Relaxed structures from a DFT study of Ti substituting for Co at the Σ9 (221)[1-10] symmetric tilt grain boundary in fluorite CoSi2

They can include metastable forms and reference structures, such as a clean host or a free molecule. Learned potentials proposed many of the starting structures, and made any amorphous part.

A periodic cell (Co83Si168Ti), relaxed in r2SCAN with the first 42 atoms held:
252
Lattice="11.276 0 0 0 11.276 0 0 0 24.9794" pbc="T T T"
Si 0.94 6.16 0.242
Si 4.698 6.16 0.242
Si 8.457 6.16 0.242
Co 2.819 4.987 0.597
Co 6.578 4.987 0.597
Co 10.336 4.987 0.597
Si 0.94 3.656 0.816
Si 4.698 3.656 0.816
Si 8.457 3.656 0.816
Si 2.819 9.243 1.074
Si 6.578 9.243 1.074
Si 10.336 9.243 1.074
Co 0.94 8.095 1.354
Co 4.698 8.095 1.354
Co 8.457 8.095 1.354
Si 2.819 6.859 1.876
Si 6.578 6.859 1.876
Si 10.336 6.859 1.876
Si 0.94 1.265 1.994
Si 4.698 1.265 1.994
Si 8.457 1.265 1.994
Si 0.94 6.903 22.986
Si 4.698 6.903 22.986
Si 8.457 6.903 22.986
Si 2.819 1.221 23.104
Si 6.578 1.221 23.104
Si 10.336 1.221 23.104
Co 0.94 2.457 23.626
Co 4.698 2.457 23.626
Co 8.457 2.457 23.626
Si 2.819 3.605 23.905
Si 6.578 3.605 23.905
Si 10.336 3.605 23.905
Si 0.94 9.294 24.164
Si 4.698 9.294 24.164
Si 8.457 9.294 24.164
Co 2.819 10.625 24.382
Co 6.578 10.625 24.382
Co 10.336 10.625 24.382
Si 0.94 0.522 24.738
Si 4.698 0.522 24.738
Si 8.457 0.522 24.738
Co 2.821 0.009 2.102
Co 6.578 0.009 2.097
Co 10.336 0.008 2.104
Si 0.94 9.993 2.714
Si 4.697 9.993 2.706
Si 8.456 9.993 2.707
Si 2.819 4.398 2.756
Si 6.576 4.392 2.754
Si 10.332 4.393 2.752
Co 0.939 3.144 3.103
Co 4.696 3.142 3.111
Co 8.456 3.141 3.112
Si 2.817 1.884 3.584
Si 6.577 1.884 3.578
Si 10.337 1.883 3.585
Si 0.936 7.522 3.622
Si 4.698 7.518 3.618
Si 8.452 7.517 3.618
Co 2.818 6.287 4.084
Co 6.575 6.274 4.08
Co 10.33 6.28 4.077
Si 2.816 10.697 4.417
Si 6.575 10.694 4.41
Si 10.335 10.699 4.419
Si 0.937 5.017 4.492
Si 4.693 5.012 4.515
Si 8.453 5.009 4.517
Co 4.697 9.448 4.869
Co 8.454 9.45 4.872
Co 0.938 9.453 4.888
Si 0.938 2.558 5.35
Si 8.453 2.546 5.361
Si 4.697 2.55 5.362
Si 2.821 8.19 5.376
Si 6.576 8.187 5.353
Si 10.332 8.19 5.356
Co 2.814 1.295 5.789
Co 6.577 1.288 5.778
Co 10.339 1.295 5.791
Si 4.697 0.035 6.223
Si 8.457 0.034 6.229
Si 0.94 0.035 6.252
Si 6.572 5.646 6.28
Si 2.823 5.691 6.289
Si 10.322 5.664 6.277
Co 0.94 4.411 6.714
Co 4.683 4.388 6.752
Co 8.454 4.376 6.757
Si 0.932 8.831 7.097
Si 4.707 8.83 7.082
Si 8.45 8.829 7.089
Si 2.81 3.14 7.177
Si 6.565 3.128 7.178
Si 10.339 3.144 7.176
Co 2.828 7.606 7.606
Co 6.575 7.568 7.556
Co 10.32 7.575 7.564
Si 2.833 0.695 8.01
Si 6.575 0.678 8.008
Si 10.326 0.698 8.011
Si 0.94 6.348 7.981
Si 4.702 6.315 8.028
Si 8.444 6.307 8.026
Co 4.705 10.701 8.425
Co 8.462 10.711 8.443
Co 0.94 10.7 8.469
Si 4.68 3.777 8.946
Si 0.94 3.854 8.871
Si 6.598 9.446 8.863
Si 2.828 9.483 8.912
Si 10.316 9.454 8.863
Si 8.433 3.759 8.953
Co 2.743 2.531 9.538
Co 6.527 2.498 9.474
Co 10.407 2.552 9.524
Si 0.929 1.253 9.743
Si 6.572 6.969 9.723
Si 10.318 7.022 9.736
Si 8.448 1.293 9.803
Si 2.841 7.084 9.787
Si 4.657 1.236 9.868
Co 0.958 5.816 10.207
Co 8.424 5.721 10.275
Co 4.694 5.756 10.285
Si 2.854 4.589 10.394
Si 10.296 4.601 10.402
Si 6.552 4.465 10.483
Si 4.758 10.005 10.54
Si 8.451 10.033 10.627
Si 0.9 10.086 10.611
Co 6.586 8.796 11.12
Co 10.367 8.854 11.159
Si 0.996 7.725 11.435
Si 8.483 7.673 11.431
Co 2.848 9.051 11.363
Si 4.682 7.694 11.46
Si 2.899 1.907 11.734
Si 6.504 1.869 11.724
Si 10.225 1.899 11.719
Ti 0.934 3.577 11.684
Co 8.436 0.582 11.947
Co 4.461 0.334 12.038
Si 6.543 10.692 12.289
Si 10.443 10.774 12.291
Si 2.139 10.995 12.391
Si 2.911 5.008 12.706
Si 6.601 5.011 12.749
Si 10.297 5.015 12.724
Co 0.971 6.137 12.949
Co 4.725 6.206 13.057
Co 8.472 6.205 13.056
Si 2.834 7.521 13.31
Si 6.599 7.544 13.289
Si 10.369 7.519 13.276
Si 0.977 1.785 13.487
Si 4.71 1.897 13.599
Si 8.477 1.949 13.635
Co 2.799 3.076 13.819
Co 10.427 3.059 13.811
Co 6.576 3.067 13.857
Si 8.477 4.319 14.349
Si 2.945 9.898 14.329
Si 0.97 4.343 14.382
Si 4.708 4.323 14.355
Si 10.335 9.929 14.464
Si 6.609 9.959 14.518
Co 0.989 11.124 14.471
Co 4.738 11.198 14.708
Co 8.489 11.205 14.671
Si 0.971 6.813 15.146
Si 2.84 1.186 15.218
Si 10.387 1.19 15.206
Si 4.726 6.819 15.211
Si 8.479 6.821 15.208
Si 6.6 1.212 15.255
Co 2.841 8.069 15.566
Co 6.603 8.06 15.59
Co 10.37 8.055 15.559
Si 0.981 9.328 16.031
Si 2.836 3.702 16.082
Si 6.595 3.71 16.109
Si 10.366 3.703 16.078
Si 4.719 9.32 16.091
Si 8.482 9.319 16.08
Co 4.708 4.944 16.544
Co 8.487 4.939 16.532
Co 0.961 4.966 16.535
Si 0.966 0.543 16.885
Si 4.721 0.56 16.947
Si 8.48 0.561 16.933
Si 2.838 6.219 16.975
Si 6.598 6.202 16.985
Si 10.355 6.215 16.975
Co 2.823 1.81 17.375
Co 6.601 1.823 17.411
Co 10.373 1.807 17.366
Si 2.838 8.7 17.819
Si 6.596 8.698 17.838
Si 10.362 8.695 17.814
Si 0.957 3.09 17.876
Si 4.709 3.073 17.879
Si 8.486 3.072 17.877
Co 0.957 9.967 18.227
Co 4.712 9.959 18.274
Co 8.482 9.958 18.26
Si 0.955 5.605 18.733
Si 4.71 5.601 18.74
Si 8.474 5.599 18.731
Si 2.833 11.219 18.717
Si 6.597 11.214 18.721
Si 10.355 11.221 18.715
Co 6.593 6.85 19.208
Co 2.831 6.858 19.201
Co 10.351 6.856 19.201
Si 2.826 2.485 19.586
Si 6.59 2.491 19.607
Si 10.354 2.482 19.58
Si 0.952 8.128 19.617
Si 4.712 8.114 19.631
Si 8.471 8.116 19.627
Co 4.704 3.744 20.092
Co 8.475 3.745 20.09
Co 0.949 3.752 20.089
Si 0.948 10.614 20.459
Si 4.706 10.618 20.482
Si 8.466 10.616 20.475
Si 2.827 4.999 20.565
Si 6.588 4.992 20.564
Si 10.346 5 20.566
Co 2.823 0.607 20.906
Co 6.586 0.605 20.912
Co 10.346 0.606 20.905
Si 0.945 1.842 21.366
Si 4.702 1.837 21.367
Si 8.466 1.838 21.366
Si 2.823 7.492 21.391
Si 6.583 7.49 21.394
Si 10.342 7.492 21.39
Co 0.944 8.763 21.861
Co 4.702 8.76 21.868
Co 8.461 8.761 21.866
Si 2.822 10.005 22.235
Si 6.582 10.002 22.238
Si 10.341 10.005 22.235
Si 0.943 4.338 22.256
Si 4.7 4.337 22.258
Si 8.463 4.337 22.256
Co 2.821 5.636 22.867
Co 6.579 5.632 22.867
Co 10.338 5.636 22.869

A periodic cell (Co83Si168Ti), relaxed in r2SCAN with the first 42 atoms held:
252
Lattice="11.276 0 0 0 11.276 0 0 0 24.9794" pbc="T T T"
Si 0.94 6.16 0.242
Si 4.698 6.16 0.242
Si 8.457 6.16 0.242
Co 2.819 4.987 0.597
Co 6.578 4.987 0.597
Co 10.336 4.987 0.597
Si 0.94 3.656 0.816
Si 4.698 3.656 0.816
Si 8.457 3.656 0.816
Si 2.819 9.243 1.074
Si 6.578 9.243 1.074
Si 10.336 9.243 1.074
Co 0.94 8.095 1.354
Co 4.698 8.095 1.354
Co 8.457 8.095 1.354
Si 2.819 6.859 1.876
Si 6.578 6.859 1.876
Si 10.336 6.859 1.876
Si 0.94 1.265 1.994
Si 4.698 1.265 1.994
Si 8.457 1.265 1.994
Si 0.94 6.903 22.986
Si 4.698 6.903 22.986
Si 8.457 6.903 22.986
Si 2.819 1.221 23.104
Si 6.578 1.221 23.104
Si 10.336 1.221 23.104
Co 0.94 2.457 23.626
Co 4.698 2.457 23.626
Co 8.457 2.457 23.626
Si 2.819 3.605 23.905
Si 6.578 3.605 23.905
Si 10.336 3.605 23.905
Si 0.94 9.294 24.164
Si 4.698 9.294 24.164
Si 8.457 9.294 24.164
Co 2.819 10.625 24.382
Co 6.578 10.625 24.382
Co 10.336 10.625 24.382
Si 0.94 0.522 24.738
Si 4.698 0.522 24.738
Si 8.457 0.522 24.738
Co 2.822 0.009 2.098
Co 6.578 0.007 2.099
Co 10.335 0.01 2.099
Si 2.819 4.388 2.748
Si 6.578 4.388 2.75
Si 10.336 4.388 2.748
Si 0.94 9.995 2.703
Si 4.698 9.991 2.708
Si 8.458 9.991 2.709
Co 0.94 3.14 3.123
Co 4.698 3.138 3.11
Co 8.458 3.138 3.11
Si 2.82 1.877 3.582
Si 6.579 1.877 3.576
Si 10.337 1.877 3.583
Si 0.94 7.514 3.605
Si 4.698 7.512 3.614
Si 8.459 7.512 3.614
Co 2.818 6.273 4.067
Co 6.579 6.277 4.074
Co 10.339 6.274 4.067
Si 2.82 10.691 4.41
Si 6.58 10.682 4.41
Si 10.341 10.691 4.41
Si 0.941 5.013 4.506
Si 4.7 5.01 4.497
Si 8.459 5.011 4.498
Co 0.943 9.441 4.86
Co 4.698 9.439 4.875
Co 8.463 9.44 4.875
Si 4.704 2.538 5.357
Si 8.46 2.538 5.357
Si 0.944 2.554 5.372
Si 2.821 8.182 5.353
Si 6.581 8.184 5.356
Si 10.34 8.182 5.354
Co 2.821 1.281 5.784
Co 6.582 1.274 5.775
Co 10.344 1.281 5.785
Si 0.945 0.018 6.227
Si 4.704 0.022 6.231
Si 8.463 0.023 6.231
Si 2.839 5.654 6.248
Si 10.327 5.655 6.249
Si 6.583 5.655 6.271
Co 4.704 4.386 6.727
Co 8.463 4.386 6.728
Co 0.945 4.417 6.761
Si 2.836 3.129 7.148
Si 6.585 3.128 7.147
Si 10.333 3.129 7.149
Si 0.946 8.821 7.058
Si 4.703 8.817 7.092
Si 8.467 8.817 7.093
Co 2.821 7.555 7.557
Co 6.586 7.572 7.561
Co 10.349 7.556 7.557
Si 2.822 0.683 8.019
Si 6.587 0.661 8.005
Si 10.353 0.683 8.02
Si 0.947 6.338 7.973
Si 4.726 6.308 8.004
Si 8.447 6.309 8.005
Co 0.95 10.663 8.43
Co 4.695 10.694 8.443
Co 8.481 10.696 8.443
Si 0.949 3.807 8.889
Si 4.71 3.768 8.923
Si 8.465 3.768 8.924
Si 2.832 9.446 8.867
Si 10.344 9.446 8.867
Si 6.589 9.454 8.877
Co 6.588 2.523 9.412
Co 2.773 2.573 9.466
Co 10.402 2.574 9.469
Si 2.83 6.962 9.689
Si 6.588 6.965 9.727
Si 10.345 6.962 9.69
Si 0.951 1.224 9.751
Si 4.695 1.294 9.781
Si 8.481 1.295 9.782
Co 4.712 5.715 10.258
Co 8.463 5.715 10.258
Si 2.825 4.595 10.38
Si 10.352 4.597 10.38
Si 6.588 4.459 10.473
Si 0.951 10.019 10.631
Si 4.698 10.018 10.62
Si 8.481 10.018 10.621
Co 2.799 8.741 11.12
Co 10.381 8.741 11.12
Co 6.59 8.809 11.144
Si 0.951 7.545 11.383
Si 4.722 7.657 11.416
Si 8.458 7.657 11.417
Si 2.902 1.866 11.706
Si 10.275 1.865 11.708
Si 6.588 1.955 11.694
Ti 0.949 3.537 11.674
Co 0.951 0.628 11.903
Co 4.715 0.591 11.913
Co 8.462 0.591 11.914
Si 2.82 10.672 12.251
Si 6.589 10.72 12.267
Si 10.359 10.672 12.251
Si 2.863 5.037 12.712
Si 6.593 5.014 12.744
Si 10.32 5.037 12.713
Co 0.954 6.183 13.081
Co 4.717 6.213 13.052
Co 8.466 6.213 13.053
Si 2.824 7.532 13.298
Si 6.59 7.544 13.292
Si 10.357 7.532 13.298
Si 4.715 1.967 13.598
Si 8.467 1.967 13.599
Si 0.954 1.882 13.701
Co 2.802 3.109 13.841
Co 10.38 3.109 13.841
Co 6.591 3.111 13.891
Si 4.705 4.349 14.361
Si 8.475 4.349 14.362
Si 0.952 4.354 14.406
Si 6.59 9.945 14.489
Si 2.839 9.956 14.493
Si 10.342 9.957 14.493
Co 4.722 11.213 14.621
Co 8.457 11.213 14.622
Co 0.952 11.181 14.667
Si 2.848 1.219 15.236
Si 6.589 1.228 15.238
Si 10.331 1.219 15.236
Si 0.952 6.838 15.233
Si 4.716 6.829 15.212
Si 8.465 6.829 15.213
Co 2.836 8.071 15.586
Co 6.589 8.071 15.591
Co 10.343 8.072 15.586
Si 2.834 3.718 16.11
Si 6.589 3.728 16.124
Si 10.344 3.718 16.11
Si 0.95 9.327 16.083
Si 4.711 9.339 16.069
Si 8.465 9.339 16.07
Co 0.95 4.959 16.57
Co 4.705 4.958 16.554
Co 8.471 4.958 16.555
Si 0.95 0.56 16.936
Si 4.713 0.564 16.923
Si 8.461 0.564 16.923
Si 2.831 6.223 16.994
Si 6.587 6.22 16.992
Si 10.343 6.223 16.993
Co 2.832 1.818 17.392
Co 6.586 1.82 17.397
Co 10.341 1.818 17.392
Si 2.828 8.704 17.838
Si 6.586 8.704 17.838
Si 10.343 8.705 17.838
Si 0.947 3.076 17.887
Si 4.707 3.084 17.889
Si 8.464 3.083 17.889
Co 0.946 9.963 18.265
Co 4.705 9.969 18.256
Co 8.464 9.969 18.256
Si 4.705 5.609 18.748
Si 8.464 5.609 18.748
Si 2.824 11.224 18.723
Si 6.583 11.223 18.724
Si 10.343 11.223 18.723
Si 0.946 5.611 18.757
Co 2.825 6.861 19.214
Co 6.583 6.861 19.215
Co 10.342 6.861 19.214
Si 2.824 2.49 19.598
Si 6.582 2.491 19.603
Si 10.34 2.49 19.598
Si 0.944 8.126 19.638
Si 4.703 8.127 19.63
Si 8.461 8.126 19.63
Co 0.944 3.751 20.097
Co 4.702 3.753 20.099
Co 8.461 3.753 20.099
Si 0.942 10.619 20.478
Si 4.701 10.619 20.475
Si 8.46 10.619 20.475
Si 2.822 5.001 20.573
Si 6.581 5.002 20.573
Si 10.339 5.001 20.573
Co 2.821 0.608 20.911
Co 6.58 0.608 20.911
Co 10.338 0.608 20.911
Si 0.941 1.841 21.368
Si 4.699 1.841 21.369
Si 8.458 1.841 21.368
Si 2.821 7.496 21.399
Si 6.58 7.495 21.399
Si 10.339 7.496 21.399
Co 0.941 8.764 21.872
Co 4.699 8.764 21.869
Co 8.459 8.764 21.868
Si 2.819 10.006 22.238
Si 6.578 10.005 22.238
Si 10.337 10.006 22.238
Si 0.941 4.338 22.262
Si 4.699 4.34 22.263
Si 8.459 4.34 22.263
Co 2.819 5.638 22.874
Co 6.579 5.637 22.875
Co 10.338 5.638 22.874

A periodic cell (Co83Si168Ti), relaxed in r2SCAN with the first 42 atoms held:
252
Lattice="11.276 0 0 0 11.276 0 0 0 24.9794" pbc="T T T"
Si 0.94 6.16 0.242
Si 4.698 6.16 0.242
Si 8.457 6.16 0.242
Co 2.819 4.987 0.597
Co 6.578 4.987 0.597
Co 10.336 4.987 0.597
Si 0.94 3.656 0.816
Si 4.698 3.656 0.816
Si 8.457 3.656 0.816
Si 2.819 9.243 1.074
Si 6.578 9.243 1.074
Si 10.336 9.243 1.074
Co 0.94 8.095 1.354
Co 4.698 8.095 1.354
Co 8.457 8.095 1.354
Si 2.819 6.859 1.876
Si 6.578 6.859 1.876
Si 10.336 6.859 1.876
Si 0.94 1.265 1.994
Si 4.698 1.265 1.994
Si 8.457 1.265 1.994
Si 0.94 6.903 22.986
Si 4.698 6.903 22.986
Si 8.457 6.903 22.986
Si 2.819 1.221 23.104
Si 6.578 1.221 23.104
Si 10.336 1.221 23.104
Co 0.94 2.457 23.626
Co 4.698 2.457 23.626
Co 8.457 2.457 23.626
Si 2.819 3.605 23.905
Si 6.578 3.605 23.905
Si 10.336 3.605 23.905
Si 0.94 9.294 24.164
Si 4.698 9.294 24.164
Si 8.457 9.294 24.164
Co 2.819 10.625 24.382
Co 6.578 10.625 24.382
Co 10.336 10.625 24.382
Si 0.94 0.522 24.738
Si 4.698 0.522 24.738
Si 8.457 0.522 24.738
Co 2.819 0.005 2.089
Co 6.579 0.002 2.1
Co 10.339 0.001 2.104
Si 2.821 4.372 2.745
Si 6.582 4.367 2.743
Si 10.337 4.369 2.744
Si 0.943 9.979 2.717
Si 4.7 9.98 2.711
Si 8.46 9.979 2.714
Co 0.941 3.126 3.11
Co 4.701 3.126 3.112
Co 8.46 3.123 3.116
Si 2.821 1.858 3.58
Si 6.58 1.857 3.582
Si 10.34 1.856 3.587
Si 0.943 7.484 3.612
Si 4.704 7.482 3.609
Si 8.461 7.481 3.61
Co 6.583 6.244 4.069
Co 10.341 6.247 4.071
Co 2.823 6.252 4.074
Si 2.827 10.643 4.395
Si 6.585 10.642 4.404
Si 10.344 10.642 4.407
Si 0.945 4.983 4.502
Si 4.703 4.982 4.504
Si 8.464 4.979 4.506
Co 0.949 9.397 4.882
Co 4.707 9.395 4.871
Co 8.466 9.394 4.877
Si 0.951 2.49 5.35
Si 4.705 2.49 5.353
Si 8.469 2.484 5.359
Si 2.829 8.131 5.383
Si 6.588 8.132 5.37
Si 10.345 8.132 5.377
Co 2.827 1.22 5.763
Co 6.583 1.222 5.769
Co 10.354 1.22 5.779
Si 0.953 11.245 6.244
Si 4.707 11.245 6.235
Si 8.468 11.251 6.225
Si 2.829 5.598 6.262
Si 6.589 5.581 6.258
Si 10.35 5.584 6.259
Co 0.956 4.329 6.721
Co 4.704 4.33 6.726
Co 8.473 4.329 6.731
Si 2.831 3.061 7.148
Si 6.589 3.07 7.143
Si 0.943 8.725 7.08
Si 4.726 8.725 7.065
Si 8.472 8.729 7.088
Si 10.353 3.067 7.154
Co 2.84 7.474 7.6
Co 6.597 7.46 7.578
Co 10.347 7.458 7.582
Si 2.834 0.603 7.98
Si 6.586 0.589 7.993
Si 10.364 0.59 8.006
Si 0.953 6.199 8.036
Si 4.727 6.203 8.037
Si 8.471 6.203 8.061
Co 4.699 10.588 8.431
Co 8.478 10.614 8.419
Co 0.973 10.592 8.452
Si 2.841 9.371 8.816
Si 6.609 9.373 8.834
Si 0.968 3.7 8.908
Si 4.706 3.711 8.918
Si 8.478 3.699 8.924
Si 10.339 9.363 8.855
Co 2.833 2.419 9.418
Co 10.375 2.441 9.418
Co 6.58 2.45 9.395
Si 2.859 6.875 9.723
Si 6.598 6.862 9.741
Si 10.353 6.855 9.742
Si 0.955 1.185 9.827
Si 4.725 1.191 9.778
Si 8.47 1.211 9.761
Co 0.986 5.575 10.343
Co 4.702 5.613 10.363
Co 8.474 5.576 10.36
Si 2.85 4.295 10.502
Si 6.583 4.328 10.501
Si 10.369 4.329 10.498
Si 0.982 9.967 10.58
Si 4.697 9.961 10.582
Si 8.48 9.985 10.599
Co 10.412 8.732 11.109
Co 6.583 8.751 11.074
Si 1.088 7.599 11.235
Si 4.632 7.671 11.34
Si 8.473 7.615 11.361
Si 2.817 1.856 11.703
Si 6.563 1.882 11.675
Si 10.383 1.861 11.69
Co 4.686 0.499 11.929
Co 8.462 0.576 11.913
Co 0.986 0.428 12.013
Si 2.891 10.5 12.195
Si 6.609 10.65 12.24
Si 10.276 10.646 12.255
Si 2.806 5.102 12.696
Si 6.54 5.131 12.708
Si 10.345 5.112 12.704
Co 0.958 6.339 13.044
Co 4.676 6.336 13.042
Co 8.426 6.269 13.064
Si 10.246 7.523 13.279
Si 6.579 7.639 13.28
Ti 0.91 9.16 13.302
Si 2.872 7.511 13.438
Si 4.7 2.01 13.529
Si 8.453 2.04 13.534
Si 0.955 2.015 13.552
Co 2.825 3.179 13.793
Co 6.561 3.186 13.791
Co 10.356 3.173 13.79
Si 0.946 4.433 14.32
Si 4.696 4.438 14.327
Si 8.453 4.405 14.334
Si 6.582 10.073 14.509
Si 2.882 10.177 14.544
Si 10.29 10.207 14.577
Co 4.735 0.067 14.693
Co 8.426 0.084 14.679
Co 0.962 0.103 14.764
Si 2.846 1.355 15.236
Si 6.578 1.353 15.231
Si 10.332 1.358 15.236
Si 0.944 6.881 15.239
Si 4.687 6.938 15.224
Si 8.472 6.935 15.205
Co 10.386 8.208 15.525
Co 2.767 8.213 15.593
Co 6.58 8.159 15.581
Si 2.825 3.804 16.074
Si 6.578 3.812 16.074
Si 10.34 3.806 16.074
Si 4.704 9.424 16.076
Si 8.454 9.423 16.064
Si 0.94 9.469 16.135
Co 0.943 5.027 16.532
Co 8.467 5.047 16.523
Co 4.694 5.052 16.527
Si 4.715 0.664 16.946
Si 8.447 0.667 16.94
Si 0.946 0.69 16.985
Si 2.817 6.309 16.98
Si 6.582 6.297 16.979
Si 10.339 6.316 16.959
Co 2.838 1.927 17.406
Co 6.58 1.933 17.401
Co 10.324 1.927 17.403
Si 6.58 8.77 17.842
Si 10.339 8.78 17.828
Si 0.942 3.168 17.884
Si 4.705 3.186 17.881
Si 8.454 3.182 17.88
Si 2.818 8.787 17.862
Co 8.459 10.033 18.25
Co 4.702 10.036 18.261
Co 0.933 10.054 18.292
Si 2.827 0.028 18.712
Si 6.581 0.027 18.705
Si 10.323 0.032 18.711
Si 0.941 5.659 18.738
Si 4.701 5.66 18.742
Si 8.459 5.66 18.737
Co 2.82 6.916 19.205
Co 6.58 6.913 19.205
Co 10.337 6.919 19.189
Si 2.823 2.547 19.615
Si 6.578 2.545 19.611
Si 10.334 2.546 19.613
Si 0.938 8.181 19.627
Si 4.702 8.179 19.624
Si 8.456 8.181 19.62
Co 0.94 3.8 20.101
Co 4.7 3.803 20.104
Co 8.457 3.804 20.101
Si 0.938 10.657 20.503
Si 4.699 10.653 20.484
Si 8.456 10.652 20.477
Si 2.818 5.048 20.568
Si 6.578 5.047 20.57
Si 10.337 5.051 20.561
Co 2.819 0.643 20.908
Co 6.578 0.642 20.905
Co 10.333 0.643 20.908
Si 0.938 1.877 21.365
Si 4.698 1.877 21.364
Si 8.454 1.879 21.363
Si 2.819 7.516 21.402
Si 6.578 7.517 21.401
Si 10.337 7.516 21.394
Co 0.939 8.777 21.873
Co 4.697 8.778 21.871
Co 8.457 8.778 21.869
Si 2.819 10.028 22.231
Si 6.577 10.029 22.228
Si 10.334 10.028 22.231
Si 0.939 4.354 22.268
Si 4.698 4.354 22.27
Si 8.457 4.353 22.268
Co 2.82 5.645 22.881
Co 6.577 5.646 22.882
Co 10.336 5.646 22.874
